[r2SCAN + SOC] W3Se2S4 (P-6m2): valence spin splitting = 420 meV, conduction spin splitting = 26 meV
[r2SCAN] Mo2GeC (P6_3/mmc): width of hyperbolic range = 0.00 eV, mean interband ε2 from 800 to 2500 nm = 37
[r2SCAN] NbZnGa (Amm2): elastic constant (C44) = 108 GPa, elastic constant (C55) = 102 GPa, elastic constant (C66) = 101 GPa
[r2SCAN] KNH2SO3 (Pbcm): mean Bader charge (K) = 0.90 e, mean Bader charge (N) = -1.38 e, mean Bader charge (H) = 0.45 e, mean Bader charge (S) = 3.88 e, mean Bader charge (O) = -1.43 e
[r2SCAN] Hf5Ru4Pd (P4/mmm): colour CIELAB (L*) = 74, colour CIELAB (a*) = 1, colour CIELAB (b*) = 4, colour CIELAB (C*) = 4
[r2SCAN+U] Ac2NbVO6 (R-3): electron density of states mass = 1.6 m_e, effective density of conduction states at 300 K = 5.1e+19 per cm³, distance to the next conduction band of its spin = 0.00 eV, distance to the conduction bottom of the other spin = 0.54 eV, hole mass = 2.8 m_e, hole density of states mass = 4.5 m_e
[r2SCAN] KGaH2 (Cmcm): electron mass (along c) = 0.059 m_e, electron mass (along b) = 0.58 m_e, electron mass (along a) = 1.0 m_e
[r2SCAN+rVV10] PbNpBr6 (R-3): sizes of spin moments (with spin-orbit coupling, Np) = 2.82 μB, net spin moment (with spin-orbit coupling) = 2.88 μB per formula unit